Simulation summary

## a free-standing (001) film of 6 cation layers cut from polar orthorhombic (Pca21) HfO2, polar axis c, at +1.5% biaxial strain, with 1 × (OH⁻ added on the positive face and H⁺ added on the negative face) per 27 Å² cell
r2SCAN+rVV10 results
remark: not checked against measurements
average bond length in cation layer 1 from the positive polar surface: 2.083 Å
average bond length in cation layer 2 from the positive polar surface: 2.147 Å
average bond length in cation layer 3 from the positive polar surface: 2.144 Å
average bond length in cation layer 4 from the positive polar surface: 2.144 Å
average bond length in cation layer 5 from the positive polar surface: 2.142 Å
average bond length in cation layer 6 from the positive polar surface: 2.105 Å

## a free-standing (100) film of 6 cation layers cut from antipolar orthorhombic (Pbca) Hf0.5Zr0.5O2, indexed on a 10.0 × 5.2 × 5.1 Å cell, Hf and Zr in alternate planes, with 3 H2O taken up on each face per 27 Å² cell
r2SCAN+rVV10 results
remark: not checked against measurements; some molecules are loosely bound and turn easily; sensitive to the arrangement of H
average bond length in cation layer 1 from the surface with the higher vacuum level: 2.132 Å
average bond length in cation layer 2 from the surface with the higher vacuum level: 2.141 Å
average bond length in cation layer 3 from the surface with the higher vacuum level: 2.141 Å
average bond length in cation layer 4 from the surface with the higher vacuum level: 2.141 Å
average bond length in cation layer 5 from the surface with the higher vacuum level: 2.141 Å
average bond length in cation layer 6 from the surface with the higher vacuum level: 2.134 Å

## unsupported (010) nanosheet comprising 6 cationic layers of orthorhombic Pca21-ZrO2, polar c axis, coverage of 4 H2O per 27 Å² on each face
r2SCAN+rVV10 results
remark: not checked against measurements; some molecules are loosely bound and turn easily; sensitive to the arrangement of H
average bond length in cation layer 1 from the surface with the higher vacuum level: 2.142 Å
average bond length in cation layer 2 from the surface with the higher vacuum level: 2.149 Å
average bond length in cation layer 3 from the surface with the higher vacuum level: 2.148 Å
average bond length in cation layer 4 from the surface with the higher vacuum level: 2.142 Å
average bond length in cation layer 5 from the surface with the higher vacuum level: 2.129 Å
average bond length in cation layer 6 from the surface with the higher vacuum level: 2.205 Å

## unsupported (101) slab of rutile TiO2 (space group P42/mnm) containing 5 cation layers, pristine surface
r2SCAN+rVV10 results
remark: not checked against measurements
average bond length in cation layer 1 from the surface (averaged over both surfaces): 1.879 Å
average bond length in cation layer 2 from the surface (averaged over both surfaces): 1.945 Å
average bond length in cation layer 3 from the surface (averaged over both surfaces): 1.949 Å

## free-standing (111)-cut slab of CaF₂-type CeO2 (Fm-3m) containing 6 cation planes, pristine surface
r2SCAN+rVV10 results
remark: not checked against measurements
average bond length in cation layer 1 from the surface (averaged over both surfaces): 2.342 Å
average bond length in cation layer 2 from the surface (averaged over both surfaces): 2.348 Å
average bond length in cation layer 3 from the surface (averaged over both surfaces): 2.350 Å

## a free-standing (01-11) film of 6 cation layers cut from hexagonal (P-3m1) La2O3, indexed on a 3.9 × 3.9 × 6.1 Å cell, 2×1 cell, with 1 NH3 taken up on each face per 55 Å² cell
r2SCAN+rVV10 results
remark: not checked against measurements
average bond length in cation layer 1 from the surface (averaged over both surfaces): 2.450 Å
average bond length in cation layer 2 from the surface (averaged over both surfaces): 2.447 Å
average bond length in cation layer 3 from the surface (averaged over both surfaces): 2.448 Å

## unsupported (100) slab of rutile SnO2 (space group P42/mnm) containing 5 cation layers, pristine surface
r2SCAN+rVV10 results
remark: not checked against measurements
average bond length in cation layer 1 from the surface (averaged over both surfaces): 2.045 Å
average bond length in cation layer 2 from the surface (averaged over both surfaces): 2.060 Å
average bond length in cation layer 3 from the surface (averaged over both surfaces): 2.061 Å

## free-standing (110) film of 3 cation layers cut from zinc blende (F-43m) ZnO, orientation given in the axes of a 4.5 × 4.5 × 4.5 Å cell, both faces clean
r2SCAN+rVV10 results
remark: not checked against measurements
average bond length in cation layer 1 from the surface (averaged over both surfaces): 1.880 Å
average bond length in cation layer 2 from the surface (averaged over both surfaces): 1.971 Å